Formula; System; Functional; Remark; Result
unsupported 6-cation-layer (100) slab cleaved from ferroelectric o-HfO2 (Pca21); c-axis polarization, substitution of 2 F for one O on both sides of the slab (1 per side, cell area 25 Å²); r2SCAN+rVV10; not checked against measurements; "change from the bulk in the spacing between cation layers 1 and 2 (counted from the surface, mean of both faces) 0.3 %; change from the bulk in the spacing between cation layers 2 and 3 (counted from the surface, mean of both faces) 0.3 %; change from the bulk in the spacing between cation layers 3 and 4 (counted from the surface, mean of both faces) 0.2 %"
freestanding (-111)-oriented monoclinic ZrO2 (P21/c) thin film with a thickness of 5 cation layers; -1.5% equibiaxial strain, adsorbate-free; r2SCAN+rVV10; this method missed its lab check; "change from the bulk in the spacing between cation layers 1 and 2 (counted from the surface, mean of both faces) 0.5 %; change from the bulk in the spacing between cation layers 2 and 3 (counted from the surface, mean of both faces) 0.2 %"
freestanding (010)-oriented monoclinic Hf0.5Zr0.5O2 (P21/c) thin film with a thickness of 6 cation layers; Hf/Zr alternating plane by plane, after adsorption of 1 H2O per side per 27 Å² cell; r2SCAN+rVV10; "not checked against measurements; sensitive to the arrangement of H"; "change from the bulk in the spacing between cation layers 1 and 2 (counted from the face with the higher vacuum level) 0.0 %; change from the bulk in the spacing between cation layers 2 and 3 (counted from the face with the higher vacuum level) 0.3 %; change from the bulk in the spacing between cation layers 3 and 4 (counted from the face with the higher vacuum level) -0.1 %; change from the bulk in the spacing between cation layers 4 and 5 (counted from the face with the higher vacuum level) 0.3 %; change from the bulk in the spacing between cation layers 5 and 6 (counted from the face with the higher vacuum level) 0.0 %"